{"formula": "polar orthorhombic (Pca21) Hf0.5Zr0.5O2 with Mg on 6.25% of the cation sites and compensating vacancies on 3.12% of the O sites", "case": "(111) film at +2% biaxial strain, one quasi-random Hf15Zr15Mg2O62 cell, uniform polarization reversal through the tetragonal structure", "xc": "r2SCAN+rVV10", "remark": "the tetragonal structure is distorted", "mean distance moved by the anions relative to the cations [angstrom]": 0.457, "Z* of an anion averaged over its travel [e]": -1.98}
{"formula": "Sb2Te3", "case": "primary knock-on antimony atom, tetradymite, 6 Te neighbours, 140 atoms, 0 K, r2SCAN+rVV10 lattice, kick direction [-0.49 -0.51 1 -0.26], 24° off the nearest bond, impact parameter 1.3 Å at the Te atom 2.9 Å downstream, one simulation after a 13.1 eV kick", "xc": "r2SCAN molecular dynamics", "remark": "there may be one vacancy fewer", "final number of antimony vacancies (V_Sb)": 2, "final number of tellurium vacancies (V_Te)": 0.00}
{"formula": "Si(111) surface with each topmost Si atom capped by one CH3", "case": "surface Si atom (bonded to 3 Si, and to C of the adsorbate; 1.9 Å below the adsorbate-free surface's top heavy atom) beside reacted CF2 (turned into C2H3F2 (with CH3 from the slab, on Si)), areal coverage of 0.87 per square nanometer", "xc": "HSE06 ΔSCF on r2SCAN+rVV10 geometries", "remark": "other products may be lower", "EB(Si 2p3/2) (adsorbate-free surface E_vac = 0, calibrated to one experimental line) [eV]": 103.56, "Si 2p3/2 CLS relative to the substrate component [eV]": 0.41}
{"formula": "α-cristobalite SiO2(101) with 4.9 single silanols per nm²", "case": "band of the Si-O stretch of OH bonded to Si (one mode per cell) at the reacting site after the step Zr-O-H* + Hf(NMe2)4 → Zr-O-Hf(NMe2)3* + HNMe2 (earlier: ZrCl4 binds at O-H and loses Cl as HCl, then H2O replaces the grafted group's Cl with OH, releasing HCl (three times)), 1.6 nm² cell", "xc": "r2SCAN+rVV10", "remark": "not checked against measurements; the product may have lower forms", "IIR per cell (E ⊥ surface) [km/mol]": 12}
{"formula": "wurtzite GaN", "sg": "P63mc", "case": "Li_Ga–F_i, charge state -1", "xc": "r2SCAN meta-GGA", "Ga Bader charge averaged over 4 atoms located 3.3 Å from the center of the defect [e]": 1.61, "atoms-in-molecules (AIM) charge of one nitrogen atom 3.4 Å from the defect's center [e]": -1.63, "Ga Bader charge averaged over 2 atoms located 3.4 Å from the center of the defect [e]": 1.60, "atoms-in-molecules (AIM) charge of one nitrogen atom 3.5 Å from the defect's center [e]": -1.61}
{"formula": "C-doped InAlP2 (P-4m2, 1.4×10²¹ cm⁻³, 12.5% of In sites substituted)", "case": "chemically ordered alloy, neutral supercell dopants, host r2SCAN lattice constants, m site symmetry, SOC neglected", "xc": "TASK on r2SCAN geometries", "remark": "not checked against measurements; another form is close in energy, and other methods may prefer it; the valence band edge is ill-defined", "calculated band centre of the minority-spin C p impurity band in the band gap above the VBM [eV]": 1.76, "calculated E_min − E_VBM of the minority-spin C p in-gap band [eV]": 1.56, "calculated E_top of the minority-spin C p gap level − E_VBM [eV]": 1.87, "occupancy of the minority-spin in-gap C p level [%]": 0.0, "share on C of the minority-spin C p level in the gap [%]": 37}
{"formula": "a single F adatom on monolayer WS2", "xc": "transition-state theory on PBEsol with r2SCAN+rVV10's prefactor", "remark": "the same calculation in r2SCAN+rVV10 missed its lab check on barriers", "adatom hop rate per path along the easy diffusion direction at 25 °C [s⁻¹]": 230000, "adatom hop rate per path along the easy diffusion direction at 100 °C [s⁻¹]": 6.7e+06, "adatom hop rate per path along the easy diffusion direction at 250 °C [s⁻¹]": 3.2e+08, "adatom hop rate per path along the easy diffusion direction at 400 °C [s⁻¹]": 2.8e+09}
{"formula": "gas-phase insertion Pt(CH3)3Cp + SiCl2 → Pt(SiCl2CH3)(CH3)2Cp", "xc": "PBE0-D3(BJ)//ωB97X-D3(BJ)", "remark": "the same calculation in ωB97M-V missed its lab check on transition metals' reaction enthalpies", "enthalpy of reaction at 298 K [kJ mol⁻¹]": -309.1}
{"formula": "amorphous 1:3:2 indium-gallium-zinc oxide", "case": "H atom (neighbours Ga at 1.58 Å (which has 4 O), Zn at 2.09 Å (4 O); nearest O at 2.66 and 2.70 Å) at an O vacancy with one H 3.6 Å away (charge 0; as H on metal; the missing O was bonded to 1 Ga and 3 Zn; the metals nearest to the vacant site are Zn at 1.4 Å, Ga at 1.8 Å, Ga at 3.2 Å, Zn at 3.4 Å and Ga at 3.6 Å)", "xc": "LAK on r2SCAN geometries", "remark": "a learned potential made the glass; this form is never the stable one in HSE06", "s-projected atomic spin population (PAW sphere) [electrons]": 0.000}
{"formula": "V_O–N complex near the a-Al2O3/a-InGaZnO4 interface", "case": "0.6 Å deep in a-Al2O3, measured from interface 1", "xc": "r2SCAN meta-GGA", "remark": "one site in one model; a lower structure may be missing; the passivant doesn't stay bonded at the defect; includes a wider rearrangement of the stack; an unsure charge correction; its depth differs with its charge; not checked against measurements", "energy change on passivation, atoms exchanged with N2 molecules, Fermi level at midgap of amorphous InGaZnO4 (negative if exothermic) [eV]": 2.44, "passivation reaction energy with NH3 as source and 3/2 H2 as by-product, EF at mid-gap of amorphous InGaZnO4 (negative if exothermic) [eV]": 3.43}
{"formula": "amorphous Ga-Zn-O with Ga:Zn = 1:1", "case": "O atom (neighbours Ga at 1.82 Å (which has 4 O), Ga at 1.83 Å (4 O), Zn at 1.96 Å (4 O)), pristine, quenched model 3, 1 eV broadening, energies calibrated against the measured ZnO peak", "xc": "r2SCAN with a full core hole", "remark": "such values missed their lab check; a learned potential made the glass", "O K-edge onset energy (σ = 0.25 Mb) [eV]": 532.85, "E_centroid (O K-edge XAS, 528–548 eV) [eV]": 538.67, "O K-edge NEXAFS peak energy (sole peak) [eV]": 536.4}
{"formula": "HCl* → Cl* + H* on Si-terminated tetragonal WSi2(112) with 7.2 preadsorbed N atoms per nm²", "case": "slab cell with a surface area of 1.24 nm²", "xc": "harmonic transition-state theory on optB88-vdW//rev-vdW-DF2", "remark": "the same calculation in rev-vdW-DF2 missed its lab check on clean surfaces' barriers; the saddle has no imaginary mode on a rigid slab; the surface itself rearranges; any barrier to entering the layer is left out", "log10 of the reactive uptake coefficient at 300 °C, excluding site blocking by the layer": -0.5}
{"formula": "amorphous In-Ga-O with In:Ga = 2:1", "case": "Ga atom (neighbours O at 1.82, 1.87, 1.95, 2.02 and 2.13 Å; nearest metal In at 3.03 Å), quenched, defect-free, sample ID 8", "xc": "r2SCAN meta-GGA", "remark": "not checked against measurements; a learned potential made the glass", "Ga 1s binding energy shift without final-state effects, relative to the Ga average in the defect-free film [eV]": -0.12}
{"formula": "amorphous 1:1:2 indium-gallium-zinc oxide", "case": "O atom (neighbours Zn at 1.95 Å (which has 4 O), In at 2.12 Å (6 O), In at 2.14 Å (5 O), In at 2.29 Å (6 O)), quenched, defect-free, sample ID 7", "xc": "r2SCAN ΔSCF", "remark": "not checked against measurements; a learned potential made the glass", "ΔEB(O 1s) with respect to the pristine-film O average [eV]": -0.27}
{"formula": "wurtzite AlN", "case": "Zn_Al, charge 0, spin 1/2, about C3v symmetry, nucleus: Al with 4 N at 1.87 to 1.90 Å, 1.9 Å from the atom with the most spin, mean of 3 alike", "xc": "HSE06 hybrid DFT", "aluminum-27 nuclear quadrupole coupling eQV_zz/h [MHz]": 4.86, "EFG asymmetry parameter η": 0.48, "site spin magnetisation (Voronoi-cell integration) [electrons]": -0.003, "s-projected spin magnetization within the atom's PAW sphere [electrons]": -0.003, "site-projected net spin of p character (PAW sphere) [electrons]": -0.004, "atomic d spin population ρd (PAW sphere) [electrons]": 0.003}
{"formula": "C2H5 on Al/Cu-terminated η2-CuAl(001) (axis setting b < c < a)", "xc": "rev-vdW-DF2", "remark": "this method missed its lab check", "formation energy referenced to gas-phase CH4 and H2 [eV]": 0.63}
{"formula": "β-Si3N4(0001) surface with 6.0 NH2/nm² and 6.0 NH/nm²", "case": "reaction N-H* + AlHMe2 → N-AlMe2* + H2 (first ligand exchange), A_cell = 1.50 nm²", "xc": "r2SCAN+rVV10", "hydrogen-hydrogen distance at the transition state for the bond the reaction forms [angstrom]": 0.95, "saddle-point distance R(Al···N) of the bond formed in the reaction [angstrom]": 1.84, "TS bond length of the scissile N-H bond [angstrom]": 1.43, "TS bond length of the scissile Al-H bond [angstrom]": 1.77, "lower bound for the imaginary frequency ν‡ at the saddle point [cm⁻¹]": 633}
{"formula": "W monomer on a monolayer of Zn strained pseudomorphically to Cu(100)", "xc": "transition-state theory on PBEsol with r2SCAN+rVV10's prefactor", "remark": "not checked against measurements; the adatom is metastable, as it's lower once it enters or rearranges the surface; functionals disagree on its spin; the added element's arrangement is assumed; the prefactor is assumed, and may be tenfold off; only a scale, as the barrier is under 3 kT", "surface exchange rate per path for the adatom at 400 °C [s⁻¹]": 1.8e+11}
{"formula": "process e⁻ + Pt(NH2)(C5H7O2)(g) → Pt(NH2)⁺(g) + C5H7O2(g) + 2 e⁻", "case": "acac: acetylacetonato", "xc": "B2GP-PLYP-D3(BJ)//ωB97X-D3(BJ)", "remark": "not checked against measurements", "thermochemical threshold at 0 K [eV]": 12.23}
{"formula": "sapphire (Al2O3)", "case": "Zn_Al–H_i, charge +2, spin 1, about C1 symmetry, nucleus: O with 4 Al at 1.88 to 2.03 Å, 4.46 Å from the atom with the most spin", "xc": "r2SCAN on HSE06 geometries", "quadrupolar coupling constant χ of oxygen-17 [MHz]": -1.46, "site spin magnetisation (Voronoi-cell integration) [electrons]": 0.186}
{"formula": "Cu diffusion along the coincidence interface of Ir(111) with Ti-terminated TiN(111)", "case": "matched at 16:13 surface cells, rotated by 13.9°, TiN strained by 0.8% and 0.8%", "xc": "DFT (PBEsol)", "remark": "the same calculation in r2SCAN missed its lab check; an idealized interface; metastable, as the host can rebuild around the defect", "activation energy Q for diffusion parallel to [-101], incl. any defect formation [eV]": 4.06, "activation energy Q for diffusion parallel to [1-21], incl. any defect formation [eV]": 4.06, "minimum activation energy over directions, referenced to bulk diffusion [eV]": -0.30, "Qgb − Qv + E_seg (minimum over directions, E_seg < 0 for segregation) [eV]": -0.55}
{"formula": "LaCl3(10-10)", "case": "top La atom (originally bonded to 8 Cl) carrying 2 CF3COO (the surface has 2 Cl fewer), 1.96 nm² cell", "xc": "r2SCAN+rVV10", "atoms-in-molecules (AIM) Bader charge of La [e]": 2.21, "combined Bader charge of the ligands [e]": -1.54, "Δz(La), outward positive [angstrom]": 0.01, "bond length from the La atom to its nearest bonded surface atom [angstrom]": 2.91, "no. of La-surface bonds left": 6}
{"formula": "neutral complex [Pd(CH2N5)(CH3N5)(OH)(H2O)] in water", "case": "square planar, singlet, ligand bound by 2 ring N, protonated at ring N; ligand, in any protonation state: 5-aminotetrazolate", "xc": "ωB97M-V/SMD//B3LYP-D4 with 12 explicit outer waters", "total intrinsic atomic orbital (IAO) charge on the outer waters [e]": 0.00}
{"formula": "N in-diffusion at Al/Ir-terminated IrAl(110)", "case": "adsorbed nitrogen at 5.9 atoms per nm² (3 per cell), only the most loosely bound atom below the surface, moving from its most favorable site at most 2.15 Å deep to the most favorable one between 2.15 and 4.3 Å deep", "xc": "rev-vdW-DF2", "remark": "not checked against measurements; the layer reconstructs the surface, and other reconstructions may be lower", "energy barrier for the entire pathway, neglecting zero-point vibrational energy [eV]": 2.26, "ΔZPE‡ [eV]": 0.01, "pre-exponential factor k0 of the rate coefficient at 300 °C [s⁻¹]": 5.1e+12}